A (10-10)-oriented surface of Nb2RhAl3 intermetallic (space group P6_3/mmc) (4.5 Å film) was studied in r2SCAN+SOC, where its surface energy equals 2.13 J/m2.
Within HSE06 hybrid DFT, a (110)-oriented surface of Au5Zn2Ga2 intermetallic (space group C2/m) (7.8 Å film) (remark: doubtful: it includes the strain energy of another functional's geometry) is found to have a surface energy of 0.51 J/m2.
A (010)-oriented surface of Sr2AgAl intermetallic (space group P2_1/m) (9.3 Å film) was studied in DFT-LDA, where its surface energy equals 0.86 J/m2.
A (001)-oriented surface of lithium calcium arsenide (LiCaAs) (space group Pnma) (3.9 Å film) was studied in HSE06 hybrid DFT, where its surface energy equals 0.74 J/m2.
The (110) surface of Mg5AgIn4 (space group P4/mmm) (4.6 Å film) was studied in r2SCAN meta-GGA, where its surface energy equals 0.66 J/m2.
A (001)-oriented surface of Ti8In intermetallic (space group I4/mmm) (3.9 Å film) was studied in SG4 (remark: doubtful: it includes the strain energy of another functional's geometry), where its surface energy equals 1.77 J/m2.
A (11-20)-oriented surface of Ti6Ta2Mo intermetallic (space group P-3) (11.8 Å film) was studied in DFT (PBEsol), where its surface energy equals 2.23 J/m2.
Within DFT (PBEsol), a (001)-oriented surface of gadolinium ruthenium boride (GdRu2B2) (space group Fddd) (4.9 Å film) is found to have a surface energy of 2.34 J/m2.
A (110)-oriented surface of Co4Ni3 intermetallic (space group Immm) (8.0 Å film) was studied in EAM (force field), where its surface energy equals 2.79 J/m2.
the zinc diarsenide (001) surface (space group P4_32_12) (9.7 Å film) was studied in DFT-LDA (remark: doubtful: it includes the strain energy of another functional's geometry), where its surface energy equals 0.50 J/m2.
Within HSE06 hybrid DFT, a (100)-oriented surface of rhodium copper selenide (RhCuSe4) (space group P2/m) (4.8 Å film) (remark: doubtful: it includes the strain energy of another functional's geometry) is found to have a surface energy of 0.59 J/m2.
The (110) surface of Ti4TaAl5 (space group P4/mmm) (4.0 Å film) was studied in r2SCAN meta-GGA, where its surface energy equals 1.87 J/m2.
Within DFT (PBEsol), the Al3BN2P2 (11-20) surface (space group P3m1) (8.2 Å film) is found to have a surface energy of 0.67 J/m2.
Within r2SCAN meta-GGA, the Cu2GeO3 (010) surface (space group Cc) (10.6 Å film) is found to have a surface energy of 0.69 J/m2.
Within r2SCAN meta-GGA, a (10-10)-oriented surface of Mg3Y3RhPd2 intermetallic (space group P-62m) (12.6 Å film) is found to have a surface energy of 1.18 J/m2.
The (010) surface of Ca5ZnO6 (space group C2/m) (10.0 Å film) was studied in DFT (PBEsol), where its surface energy equals 1.42 J/m2.
A (110)-oriented surface of ZrIrGa2 intermetallic (space group Cmcm) (7.7 Å film) was studied in HSE12s (remark: doubtful: it includes the strain energy of another functional's geometry), where its surface energy equals 2.18 J/m2.
A (001)-oriented surface of BaCaSn intermetallic (space group Pnma) (19.1 Å film) was studied in PBEsol+D3(BJ) (remark: doubtful: it includes the strain energy of another functional's geometry), where its surface energy equals 0.93 J/m2.
Within DFT (PBEsol), the (111) surface of Pd6Zn2B (space group Fm-3m) (18.3 Å film) is found to have a surface energy of 1.50 J/m2.
A (001)-oriented surface of lead telluride (PbTe2) (space group Pnnm) (7.1 Å film) was studied in DFT (PBEsol), where its surface energy equals 0.29 J/m2.
A (010)-oriented surface of yttrium tungsten nitride (YWN3) (space group Pmc2_1) (11.8 Å film) was studied in HISS (remark: doubtful: it includes the strain energy of another functional's geometry), where its surface energy equals 1.08 J/m2.
the GeSi2Ti2V (010) surface (space group Cmmm) (8.6 Å film) was studied in PET-OMat-S (machine-learned potential), where its surface energy equals 0.96 J/m2.
The (110) surface of In2AsSb (space group Pmc21) (3.9 Å film) was studied in HSE06 hybrid DFT (remark: doubtful: it includes the strain energy of another functional's geometry), where its surface energy equals 0.34 J/m2.
the AlAs5BGa3 (010) surface (space group Cm) (3.9 Å film) was studied in HSE06 hybrid DFT, where its surface energy equals 0.52 J/m2.
Within HSE06 hybrid DFT, a (11-20)-oriented surface of cesium calcium indium bromide (CsCaInBr6) (space group P312) (10.8 Å film) is found to have a surface energy of 0.13 J/m2.
Within DFT (PBEsol), a (100)-oriented surface of strontium magnesium tin silicide (SrMg2SnSi) (space group I4mm) (4.6 Å film) is found to have a surface energy of 0.83 J/m2.
The (010) surface of Ca5As4P4 (space group C2/m) (12.1 Å film) was studied in HSE06 hybrid DFT, where its surface energy equals 0.57 J/m2.
A (110)-oriented surface of HfTiCoIn intermetallic (space group P4mm) (8.4 Å film) was studied in PET-OMat-S (machine-learned potential), where its surface energy equals 1.25 J/m2.
A (110)-oriented surface of Ti3WNi2 intermetallic (space group P4/mmm) (8.7 Å film) was studied in DFT (PBEsol), where its surface energy equals 2.30 J/m2.
A (111)-oriented surface of Ra2Sn intermetallic (space group Fm-3m) (9.8 Å film) was studied in r2SCAN+SOC, where its surface energy equals 0.30 J/m2.
Within r2SCAN+SOC, the (100) surface of Au5BiS4 (space group P-1) (4.0 Å film) (remark: doubtful: it includes the strain energy of another functional's geometry) is found to have a surface energy of 0.32 J/m2.
Within r2SCAN meta-GGA, the (11-20) surface of NbAuAl (space group P-6m2) (6.6 Å film) is found to have a surface energy of 1.83 J/m2.